Calculated properties

Within r2SCAN, BaSrCa$_{2}$Rh (P4/mmm) is found to have a states at the Fermi level of 0.56 per eV per atom.
Within HSE06, Ba$_{6}$Sb$_{2}$AsSe (P2$_{1}$/c) is found to have a calculated band gap of 0.00 eV.
CuFeBr$_{2}$Cl$_{2}$ (P1) was studied in r²SCAN+U+rVV10, where its nearest neighbours (Fe–Cl) equals 2.23 Å, its nearest neighbours (Cu–Cl) equals 2.28 Å and its nearest neighbours (Fe–Br) equals 2.37 Å.
K$_{3}$NaU$_{2}$Se$_{6}$ (C2/m) was studied in r²SCAN+rVV10, where its magnetisation equals 0.13 T and its spin polarisation at Fermi level equals 100 %.
Within r2SCAN, Y$_{3}$Mg$_{3}$AuAl$_{2}$ (P-62m) is found to have a resistivity times mean free path along worst axis of 74.2 ×10⁻¹⁶ Ω m².
C$_{6}$H$_{2}$N$_{3}$Cl$_{3}$ (P2$_{1}$) was studied in r²SCAN+rVV10, where its mean Bader basin volume (C) equals 9.3 Å³, its mean Bader basin volume (H) equals 5.8 Å³, its mean Bader basin volume (N) equals 14.0 Å³ and its mean Bader basin volume (Cl) equals 28.2 Å³.
Within r2SCAN, La$_{2}$YPt$_{3}$Ge$_{4}$ (P-4m2) is found to have a mean Bader charge (La) of 1.61 e, a mean Bader charge (Y) of 1.66 e, a mean Bader charge (Pt) of -1.31 e and a mean Bader charge (Ge) of -0.24 e.
NaAgCoBr4 (I-4) was studied in r²SCAN+U+rVV10, where its mean Bader basin volume (Na) equals 10.4 Å³, its mean Bader basin volume (Ag) equals 22.6 Å³, its mean Bader basin volume (Co) equals 14.7 Å³ and its mean Bader basin volume (Br) equals 38.7 Å³.
RbAuInCl$_{6}$ (C2) was studied in r²SCAN+rVV10, where its volume equals 30.1 Å³/atom.
CaAu2Ga5 (Immm) was studied in r2SCAN, where its calculated band gap equals 0.00 eV.
Within HSE06, Mg$_{3}$CrBr$_{8}$ (C2/m) is found to have a calculated least direct gap of 2.62 eV.
LiMnTiO$_{4}$ (C2/c) was studied in HSE06, where its calculated least direct gap equals 2.88 eV.